DFT results

## tetragonal YBiV2O8 (I-4m2, No. 119)
HSE results
remark: doubtful: it includes the strain energy of another functional's geometry
excess enthalpy over a mechanical mixture of I41/amd BiVO4 and I41/amd YVO4: 5.1 meV/atom